{"compound": "Ti3Zn2Cd", "space_group": "Cmmm", "method": "DFT (PBEsol)", "near-Fermi-level density of states (DOS, window half-width ≈ 0.4 eV) [states/eV per atom]": 1.024, "near-EF spin polarization [%]": -7.24, "largest atomic spin magnetic moment [μB]": 0.401}
{"compound": "In5B2Sb7", "space_group": "I-4m2", "method": "r2SCAN meta-GGA", "near-Fermi-level density of states (DOS, window half-width ≈ 0.4 eV) [states/eV per atom]": 0.126}
{"compound": "Sc3CoNiPt", "space_group": "I4/mmm", "method": "r2SCAN meta-GGA", "near-Fermi-level density of states (DOS, window half-width ≈ 0.4 eV) [states/eV per atom]": 0.491, "near-EF spin polarization [%]": 17.54, "largest atomic spin magnetic moment [μB]": 1.380}
{"compound": "Mn3AgAs", "space_group": "P-4m2", "method": "r2SCAN meta-GGA", "near-Fermi-level density of states (DOS, window half-width ≈ 0.4 eV) [states/eV per atom]": 0.538, "maximum zone-centre phonon frequency ω_max of the modelled cell [cm^-1]": 276.7, "largest atomic spin magnetic moment [μB]": 4.240}
{"compound": "Co6ZnGaSn4", "space_group": "P6/mmm", "system": "on the lattice of Co6ZnGaGe4", "method": "AM05", "near-Fermi-level density of states (DOS, window half-width ≈ 0.4 eV) [states/eV per atom]": 0.870, "near-EF spin polarization [%]": -7.92, "largest atomic spin magnetic moment [μB]": 0.371}
{"compound": "Ca4Cu4Sb3As", "space_group": "I4mm", "method": "HSE06 hybrid DFT", "near-Fermi-level density of states (DOS, window half-width ≈ 0.4 eV) [states/eV per atom]": 0.046, "enthalpy of mixing ΔH_mix from the P4/nmm end members CaCuAs and CaCuSb [meV/atom]": 8.743}
{"compound": "Ge13C", "space_group": "I-4m2", "method": "DFT-LDA", "near-Fermi-level density of states (DOS, window half-width ≈ 0.4 eV) [states/eV per atom]": 0.080}
{"compound": "YZn2Ga2", "space_group": "Fmmm", "method": "BLYP", "near-Fermi-level density of states (DOS, window half-width ≈ 0.4 eV) [states/eV per atom]": 0.320}
{"compound": "ZrScFePd", "space_group": "I4/mmm", "method": "vdW-DF-cx", "near-Fermi-level density of states (DOS, window half-width ≈ 0.4 eV) [states/eV per atom]": 0.738, "near-EF spin polarization [%]": 10.92, "largest atomic spin magnetic moment [μB]": 0.889}
{"compound": "NbWRuNi", "space_group": "P-1", "method": "r2SCAN meta-GGA", "near-Fermi-level density of states (DOS, window half-width ≈ 0.4 eV) [states/eV per atom]": 0.715, "maximum zone-centre phonon frequency ω_max of the modelled cell [cm^-1]": 255.9}
{"compound": "La2Pd2ZnHgGa4", "space_group": "C222", "method": "BEEF-vdW", "near-Fermi-level density of states (DOS, window half-width ≈ 0.4 eV) [states/eV per atom]": 0.631}
{"compound": "Cu3SbTe2S2", "space_group": "Cmm2", "method": "r2SCAN+D4", "near-Fermi-level density of states (DOS, window half-width ≈ 0.4 eV) [states/eV per atom]": 0.437, "enthalpy of mixing ΔH_mix from the P-43m end members Cu3SbS4 and Cu3SbTe4 [meV/atom]": 45.42}
{"compound": "Si5C3Sn2", "space_group": "Imm2", "method": "optB88-vdW", "near-Fermi-level density of states (DOS, window half-width ≈ 0.4 eV) [states/eV per atom]": 0.251}
{"compound": "SrAg2GaSi", "space_group": "C2", "method": "DFT (PBEsol)", "remark": "doubtful: it relaxed to a cell whose proportions differ from the given one's by over 8%", "near-Fermi-level density of states (DOS, window half-width ≈ 0.4 eV) [states/eV per atom]": 0.400, "maximum zone-centre phonon frequency ω_max of the modelled cell [cm^-1]": 249.4}
{"compound": "Hf2SnSe4Te2", "space_group": "C2/m", "method": "r2SCAN+D3(BJ)", "near-Fermi-level density of states (DOS, window half-width ≈ 0.4 eV) [states/eV per atom]": 0.178, "shear modulus (VRH average) [GPa]": 15.23, "VRH Young's modulus [GPa]": 38.76, "maximum zone-centre phonon frequency ω_max of the modelled cell [cm^-1]": 225.4, "ν (Hill average)": 0.272}
{"compound": "Ta4Se3S5", "space_group": "P3m1", "method": "DFT-LDA", "near-Fermi-level density of states (DOS, window half-width ≈ 0.4 eV) [states/eV per atom]": 0.487}